Simulation summary

KAgO [P63/mmc]
functional: r2SCAN
density: 4.85 g/cm³
cohesive energy: 2.77 eV/atom
states at Fermi level: 0.027 per eV per atom
experimental value: KAgO (tetragonal, I-4): density 4.01 g/cm³ (directly measured density)

monoclinic MoO6W [P21/c, #14]
functional: r2SCAN
formation energy: -2.19 eV per atom